crystal; system; method; remark; result
amorphous SiO2 with 2.1 OSiMe3 and 2.1 OH per nm²; etch step (*O)3Si(OH) + HCl(g) → (*O)2SiCl(OH) + *OH (HCl breaking the Si-O back bond), at the Si that starts bonded to O at 1.61, O at 1.61, O at 1.62 and O at 1.65 Å, whose 1.65 Å bond breaks, 1.45 nm² cell; transition-state theory on rev-vdW-DF2//r²SCAN+rVV10; "r2SCAN+rVV10 missed its lab check on barriers; one patch of a glass that a learned potential made; one site of one small amorphous model; the reference surface relaxed to a lower form"; "decadic logarithm of the barrier-crossing frequency per vacant site in s⁻¹ from the gas at 1 Torr and 25 °C -26.8; decadic logarithm of the barrier-crossing frequency per vacant site in s⁻¹ from the gas at 1 Torr and 250 °C -14.4; decadic logarithm of the barrier-crossing frequency per vacant site in s⁻¹ from the gas at 1 Torr and 600 °C -7.7; log₁₀[k(25 °C)/s⁻¹] for reaction from the adsorbed complex -21.2; log₁₀[k(250 °C)/s⁻¹] for reaction from the adsorbed complex -7.0; log₁₀[k(600 °C)/s⁻¹] for reaction from the adsorbed complex 0.5"
Si(100)-(2×1), with one H on each dimer atom; reaction Si-H* + ZrCl4 → Si-ZrCl3* + HCl (ligand exchange on a hydrogen-ended surface), 1.18 nm² cell; transition-state theory on RPBE//r²SCAN+rVV10; "not checked against measurements; the products lie above the transition state"; "log10 of the number of barrier crossings per second per free site from the gas at 1 Torr, 100 °C -27.7; log10 of the number of barrier crossings per second per free site from the gas at 1 Torr, 200 °C -21.4; log10 of the number of barrier crossings per second per free site from the gas at 1 Torr, 300 °C -17.3; log10 of the number of barrier crossings per second per free site from the gas at 1 Torr, 400 °C -14.4"
hydrogen-terminated (100) surface of Si₀.₅Ge₀.₅ (2×1 reconstruction, one H per dimer atom); reaction Si-H* + HfCl4 → Si-HfCl3* + HCl (ligand exchange on a hydrogen-ended surface), surface supercell of 1.22 nm²; transition-state theory on HSE06-D3(BJ)//r²SCAN+rVV10; "not checked against measurements; one random arrangement of the alloy; the products lie above the transition state"; "log10 of the number of barrier crossings per second per free site from the gas at 1 Torr, 100 °C -10.7; log10 of the number of barrier crossings per second per free site from the gas at 1 Torr, 200 °C -8.0; log10 of the number of barrier crossings per second per free site from the gas at 1 Torr, 300 °C -6.2; log10 of the number of barrier crossings per second per free site from the gas at 1 Torr, 400 °C -5.0; lg(k/s⁻¹), adsorbed state → TS, at 100 °C -7.7; lg(k/s⁻¹), adsorbed state → TS, at 200 °C -3.3"
MoO₃(010) (α phase, bare surface); ligand transfer O* + CF4 → O-CF3* + F*, which hands F to a top Mo atom (originally bonded to 6 O), cell area 1.29 nm²; transition-state theory on rev-vdW-DF2//r²SCAN+rVV10; "not checked against measurements; the slab may be too thin"; "common logarithm of the reaction frequency per free site in s⁻¹ at 150 °C, gas supplied at 1 Torr -32.4; common logarithm of the reaction frequency per free site in s⁻¹ at 250 °C, gas supplied at 1 Torr -25.8; common logarithm of the reaction frequency per free site in s⁻¹ at 350 °C, gas supplied at 1 Torr -21.2"
β-Si₃N₄(0001) surface with 6.0 F atoms and 6.0 NH groups per nm²; etch step (*N)2(*NH)SiF + H2O(g) → (*N)2SiF(OH)···*NH2 (H2O adding across the Si-N back bond (to *NH)), in-plane cell area of 1.50 nm²; transition-state theory on HSE06-D3(BJ)//r²SCAN+rVV10 with a ωB97M-V cluster correction; r2SCAN+rVV10 missed its lab check on barriers; "decadic logarithm of the barrier-crossing frequency per vacant site in s⁻¹ from the gas at 1 Torr and 25 °C -21.6; decadic logarithm of the barrier-crossing frequency per vacant site in s⁻¹ from the gas at 1 Torr and 250 °C -11.6; decadic logarithm of the barrier-crossing frequency per vacant site in s⁻¹ from the gas at 1 Torr and 600 °C -6.2; log₁₀[k(25 °C)/s⁻¹] for reaction from the adsorbed complex -17.6; log₁₀[k(250 °C)/s⁻¹] for reaction from the adsorbed complex -5.4; log₁₀[k(600 °C)/s⁻¹] for reaction from the adsorbed complex 1.0"
bare monoclinic HfO2(001); etch step CH3F(g) → CH3 (on 1 O) + F (on 2 Hf) (CH3F breaking its C-F bond), 1.06 nm² cell; transition-state theory on rev-vdW-DF2//r²SCAN+rVV10; "not checked against measurements; the surface is metastable, as it has a lower form"; "common logarithm of the reaction frequency per free site in s⁻¹ at 250 °C, gas supplied at 1 Torr -2.5; common logarithm of the reaction frequency per free site in s⁻¹ at 600 °C, gas supplied at 1 Torr -0.6; log10 of the rate coefficient in s⁻¹ for crossing the activation barrier from the adsorbed state, 25 °C -6.0; log10 of the rate coefficient in s⁻¹ for crossing the activation barrier from the adsorbed state, 250 °C 1.9; log10 of the rate coefficient in s⁻¹ for crossing the activation barrier from the adsorbed state, 600 °C 6.1"
bare Ge(001)-(2×1) surface, biaxial strain +1.5%; reaction PH3(g) → PH2* + H* (dissociative adsorption) at the two atoms of one dimer (bare Ge and bare Ge), surface supercell of 2.64 nm²; transition-state theory on rev-vdW-DF2//r²SCAN+rVV10; r2SCAN+rVV10 missed its lab check on barriers; "log10 of the number of barrier crossings per second per free site from the gas at 1 Torr, 300 °C 1.7; log10 of the number of barrier crossings per second per free site from the gas at 1 Torr, 400 °C 1.8; log10 of the number of barrier crossings per second per free site from the gas at 1 Torr, 500 °C 1.9; lg(k/s⁻¹), adsorbed state → TS, at 300 °C 5.6; lg(k/s⁻¹), adsorbed state → TS, at 400 °C 6.6; lg(k/s⁻¹), adsorbed state → TS, at 500 °C 7.3"
GaAs(100)-(2×2), ending in As dimers with one H each; etch step *AsH + HF(g) → F (on 2 Ga) + *AsH-H (HF splitting its H-F bond), cell area 1.28 nm²; transition-state theory on RPBE//r²SCAN+rVV10; not checked against measurements; "common logarithm of the reaction frequency per free site in s⁻¹ at 25 °C, gas supplied at 1 Torr -11.5; common logarithm of the reaction frequency per free site in s⁻¹ at 250 °C, gas supplied at 1 Torr -5.4; common logarithm of the reaction frequency per free site in s⁻¹ at 600 °C, gas supplied at 1 Torr -2.0"
uncovered Cu(111) surface; reaction aniline → NHPh* + H* (dissociative adsorption), surface supercell of 0.88 nm²; transition-state theory on r²SCAN+rVV10; this method missed its lab check on barriers; "log10 of the number of barrier crossings per second per free site from the gas at 1 Torr, 200 °C 1.5; log10 of the number of barrier crossings per second per free site from the gas at 1 Torr, 300 °C 1.3; log10 of the number of barrier crossings per second per free site from the gas at 1 Torr, 400 °C 1.2; lg(k/s⁻¹), adsorbed state → TS, at 100 °C -0.8; lg(k/s⁻¹), adsorbed state → TS, at 200 °C 2.1; lg(k/s⁻¹), adsorbed state → TS, at 300 °C 3.9"
Al₂O₃(0001) (α phase, clean surface); "etch step *Al + *OH + HBr(g) → *Al-Br + H2O(g) (HBr turning OH into H2O; once the site has reacted with 1 HBr), in-plane cell area of 1.37 nm²"; transition-state theory on r²SCAN+rVV10; "not checked against measurements; the barrier may be largely the molecule's release from another site; the products lie above the transition state"; "decadic logarithm of the barrier-crossing frequency per vacant site in s⁻¹ from the gas at 1 Torr and 600 °C 3.9; log₁₀[k(25 °C)/s⁻¹] for reaction from the adsorbed complex 1.3; log₁₀[k(250 °C)/s⁻¹] for reaction from the adsorbed complex 6.2; log₁₀[k(600 °C)/s⁻¹] for reaction from the adsorbed complex 8.8"